When neutral Cu_{i} in AsCu2PSi2Zr2 (P4mm) (cell size N_atoms = 32) is calculated with DFT-LDA, the density of states within about 0.4 eV of the Fermi level is 0.244 states/eV per atom.
We ran r2SCAN+SOC on the (100) surface of Ti2TaW2Mo4 (C2/m) (19.1 Å film) and found that its work function is 4.20 eV.
When neutral O_{i} in La3Sn2Zn2 (Immm) (relative to the pure elements, supercell of 35 atoms) is calculated with AM05 (remark: doubtful: it includes the strain energy of another functional's geometry), the formation energy is -4.92 eV.
When Al5Fe6Mn (Cmmm) is calculated with SevenNet-l3i5 (machine-learned potential), the shear modulus (Hill average) is 84.53 GPa, the Young's modulus (Hill average) is 222.5 GPa, the Poisson's ratio (Hill average) is 0.316, the longitudinal speed of sound in a polycrystal is 7.139 km/s, the transverse speed of sound in a polycrystal is 3.702 km/s and the elastic Debye temperature is 542.2 K.
When SiSnZr3 (Cmmm) is calculated with MACE-MPA-0 (machine-learned potential), the elastic Debye temperature is 388.4 K.
We ran SOGGA on the (110) surface of Sc3Ru2Al (P4/mmm) (4.6 Å film) (remark: doubtful) and found that its density of states within about 0.2 eV of the Fermi level is 0.648 states/eV per atom.
We ran r2SCAN+rVV10 on Al_{Sn} (next to 4 S and 2 Se) in Hf2S7SeSn2 (Pm) (substituted fraction x = 1/4) and found that its substitution energy is -0.72 eV.
We ran mBEEF on Ti3Te2 (I4/mmm) and found that its density of states within about 0.4 eV of the Fermi level is 0.786 states/eV per atom.
When the Cu2MgSe3SiTe (010) surface (Cm) (8.2 Å slab) is calculated with DFT-LDA (remark: doubtful: it includes the strain energy of another functional's geometry), the surface energy is 0.73 J/m2.
When AsKRb2 (P6_3/mmc) is calculated with SevenNet-0 (machine-learned potential), the formation energy is -0.31 eV/atom.
We ran GGA-PBEsol on the Al4Ir3 (0001) surface (R-3m) (13.5 Å slab) and found that its work function is 4.50 eV.
When the Bi2GeRh3 (100) surface (Cmc2_1) (11.6 Å slab) is calculated with rev-vdW-DF2, the work function is 4.37 eV.
We ran mBEEF on Re substituting for Sn in alpha-PbO2-type SnO2 (Pbcn) (1 in 8) (remark: doubtful: it includes the strain energy of another functional's geometry) and found that its substitution energy is 2.29 eV.
We ran r²SCAN on Al_{Zn} in Au2Mg4Zn (R-3m) (substituted fraction x = 1/7) and found that its density of states within about 0.4 eV of the Fermi level is 0.273 states/eV per atom.
We ran MS-B86bl on the (001) surface of Sc3Se2S (Immm) (22.8 Å film) and found that its calculated band gap is 0.00 eV.
We ran r²SCAN on the AgCu2Mg (100) surface (I4/mmm) (5.8 Å slab) and found that its density of states within about 0.2 eV of the Fermi level is 0.337 states/eV per atom.
When neutral Ni_{Al} (13-fold site) in Al4Ni (I4/mmm) (cell size N_atoms = 45) is calculated with DFT-LDA, the density of states within about 0.4 eV of the Fermi level is 0.388 states/eV per atom.
When the Ni5Pt (110) surface (P4/mmm) (7.3 Å slab) is calculated with r²SCAN, the mean distance to the nearest neighbour is 2.403 Å, the distance between the film's outermost nuclei is 5.754 Å and the shortest distance between two atoms is 2.346 Å.
When Nb2Ru6VZn3 (Immm) is calculated with PBEsol+DMFT, the largest lasting moment of a d shell in the paramagnet is 0.132 μB, the largest instantaneous moment of a d shell is 1.731 μB and the mass enhancement of the quasiparticles is 1.168.
We ran r²SCAN on the FrH3K2 (11-20) surface (P-3m1) (6.2 Å slab) and found that its electron affinity is 0.82 eV.
When AlIr2Mo (P4/mmm) is calculated with r²SCAN, the lattice constant a is 2.836 Å and the lattice constant c is 7.006 Å.
When Sb_{Pt} in Pt2Si (I4/mmm) (substituted fraction x = 1/16) is calculated with HSE, the substitution energy is 3.97 eV.
When In8Bi3P5 (C2) is calculated with r²SCAN, the mean distance from Bi to its 4 nearest neighbours is 2.846 Å and the mean distance from P to its 4 nearest neighbours is 2.618 Å.
We ran GGA-PBEsol on Cu2Y3 (Cmmm) and found that its formation energy is -0.17 eV/atom.